Computed values

With transition-state theory on optB88-vdW//r²SCAN+rVV10, we obtain for MoO2Cl2 adsorbed on surface-chlorinated (-111)-oriented monoclinic HfO2 carrying 2.3 terminally bound and 6.9 bridge-bonded Cl per nm² (1.31 nm² cell) (remark: not checked against measurements; includes the strain of a crowded layer) a common logarithm of k_des in s⁻¹ for the molecularly adsorbed species leaving intact at 150 °C of 11.6 and a common logarithm of k_des in s⁻¹ for the molecularly adsorbed species leaving intact at 250 °C of 12.5.